RPBE-D3//r2SCAN+rVV10 predicts that W(CO)6 adsorbed on bare GaAs(110) (coverage 0.74 per nm², intact) (remark: the same calculation in r2SCAN+rVV10 missed its lab check) has an adsorption energy (negative if bound) of -0.46 eV. r2SCAN+rVV10//rev-vdW-DF2 predicts that an adsorbed I atom on the Si-terminated NbSi2(10-12) surface precovered with 7.8 F atoms/nm² (1.53 nm² surface supercell) (remark: the same calculation in rev-vdW-DF2 missed its lab check on clean surfaces; the surface itself rearranges; the layer has a lower arrangement that the search missed) has an adsorption energy (negative if bound) of -2.76 eV and a change in adsorption energy from the clean surface (positive if weaker) of 0.13 eV. RPBE-D3//r2SCAN+rVV10 predicts that dicobalt hexacarbonyl tert-butylacetylene adsorbed on bare Si0.5Ge0.5(100), with buckled dimers (p(2×2)) (non-dissociative adsorption, θ = 0.41 nm⁻²) (remark: the same calculation in r2SCAN+rVV10 missed its lab check; partly dissociated, with a bond stretched by over 18%; one random arrangement of the alloy) has an adsorption energy (negative if bound) of -1.96 eV. optB88-vdW//rev-vdW-DF2 predicts that Rh(EtCp)(chd) adsorbed on Rh(211) precovered with 7.3 CO per nm² (1.78 nm² cell, chd: 1,3-cyclohexadiene) (remark: the same calculation in rev-vdW-DF2 missed its lab check on clean surfaces) has an adsorption energy (negative if bound) of -2.83 eV. optB88-vdW//rev-vdW-DF2 gives H2 adsorbed on Ir(211) precovered with 2.2 acac per nm² (1.82 nm² cell, acac: acetylacetonate) (remark: the same calculation in rev-vdW-DF2 missed its lab check on clean surfaces; it may split as it lands) an adsorption energy (negative if bound) of -0.13 eV. optB88-vdW//rev-vdW-DF2 predicts that CoCp2 adsorbed on Co/Si-terminated CoSi(100) precovered with 5.1 CH3 per nm² (1.56 nm² surface supercell) (remark: the same calculation in rev-vdW-DF2 missed its lab check on clean surfaces) has an adsorption energy (negative if bound) of -1.02 eV and a change in adsorption energy from the clean surface (positive if weaker) of 0.38 eV. optB88-vdW//rev-vdW-DF2 gives H2 on Al/Cu-terminated θ-CuAl2(101) (remark: the same calculation in rev-vdW-DF2 missed its lab check) an adsorption energy (negative if bound) of -0.06 eV. r2SCAN+rVV10 gives Mo(C6H6)2 on an otherwise clean Ru(0001) surface (non-dissociative adsorption, θ = 0.99 nm⁻²) (remark: this method missed its lab check; partly dissociated, with a bond stretched by over 18%; at best metastable, as a reacted form is lower in r2SCAN+rVV10) an adsorption energy (negative if bound) of -3.73 eV. r2SCAN+rVV10//rev-vdW-DF2 predicts that HMe-amd adsorbed on Co/Si-terminated CoSi2(110) (HMe-amd: N,N'-dimethylacetamidine) (remark: the same calculation in rev-vdW-DF2 missed its lab check) has an adsorption energy (negative if bound) of -2.12 eV and a formation energy (against CH4(g), NH3(g) and H2(g)) of 3.03 eV. ωB97M-V//r2SCAN+rVV10 predicts that MoO2Cl2 adsorbed on fluorinated monoclinic ZrO2(001) with 7.5 bridging F per nm² (non-dissociative adsorption, θ = 0.93 nm⁻²) (remark: not checked against measurements) has an adsorption energy (negative if bound) of -2.10 eV. RPBE-D3//r2SCAN+rVV10 gives adsorbed NF3 on Si(110):H with every surface Si site bearing one H (non-dissociative adsorption, θ = 0.80 nm⁻²) (remark: not checked against measurements; at best metastable, as a reacted form is lower in r2SCAN+rVV10) an adsorption energy (negative if bound) of -0.08 eV. optB88-vdW//rev-vdW-DF2 gives Mo(N(CH3)2)4 adsorbed on Mo(321) precovered with 5.4 CH3 per nm² (1.67 nm² surface supercell) (remark: the same calculation in rev-vdW-DF2 missed its lab check on clean surfaces; the layer rearranges into a higher form than its reference, and a lower one may exist; the search may have missed a lower arrangement of the layer) an adsorption energy (negative if bound) of -2.23 eV.